Computed values

[PET-OMAD-S (machine-learned potential)] C5 Ge1 Si6 (P31m, trigonal), neutral vacant Si site (VSi) (site 3 of 3), 36-atom cell, from the pure elements: formation energy = 2.20 eV
[PET-OMAD-S (machine-learned potential)] ordered Ta0.5Nb0.5N (Amm2, orthorhombic), neutral Nb-on-Ta antisite (NbTa), under +3% of biaxial strain in the (11-20) plane, 32-atom cell, from the pure elements: formation energy = -0.09 eV
[vdW-DF-C09] lead(II) sulfide (PbS) (P6_3mc, hexagonal), neutral F at an interstitial site (F_i), 36-atom cell, Pb-rich (remark: doubtful: this method may have relaxed the cell to another structure than the given one): formation energy = -2.55 eV
[rSCAN] titanium monohydride (TiH) (Fm-3m, cubic), neutral vacant H site (VH), 54-atom cell, H-rich (remark: doubtful: it includes the strain energy of another functional's geometry): formation energy = 0.80 eV
[r²SCAN] ordered Sn0.75Ge0.25O2 (Pmmm, orthorhombic), neutral vacant Sn site (VSn) (site 1 of 3), 24-atom cell, from the pure elements (remark: doubtful: it includes the strain energy of another functional's geometry): formation energy = 12.62 eV
[MACE-MPA-0+D3(BJ) (machine-learned potential)] Al1 As6 Ga2 In3 (Cm, monoclinic), neutral vacant Ga site (VGa) (site 2 of 2), 36-atom cell, from the pure elements: formation energy = 2.56 eV
[BLYP] BaMo6S8 (R-3), neutral Mo vacancy, 30-atom cell, from the pure elements (remark: doubtful: it includes the strain energy of another functional's geometry): formation energy = 1.71 eV
[SevenNet-0 (machine-learned potential)] NbWS4 (P-6m2), neutral S vacancy (next to 3 Nb), 24-atom cell, from the pure elements (remark: doubtful: it includes the strain energy of another functional's geometry): formation energy = 2.15 eV
[LDA] Pd1 Pt1 Si1 (P31m, trigonal), neutral vacant Pd site (VPd), 27-atom cell, from the pure elements (remark: doubtful: it includes the strain energy of another functional's geometry): formation energy = 1.74 eV
[AM05] ordered Li3Sb0.5As0.5 (R-3m, rhombohedral), neutral vacant Sb site (VSb), 32-atom cell, from the pure elements: formation energy = 3.61 eV
[PW91] Al4 As3 Ga4 Sb5 (P1, triclinic), neutral As-on-Al antisite (AsAl) (site 1 of 4), 32-atom cell, from the pure elements (remark: doubtful: it includes the strain energy of another functional's geometry): formation energy = 1.57 eV
[PBE] Ge1 S3 Sn4 Te2 (Cm, monoclinic), neutral vacant Sn site (VSn) (site 3 of 4), 30-atom cell, from the pure elements (remark: doubtful: it includes the strain energy of another functional's geometry): formation energy = 0.32 eV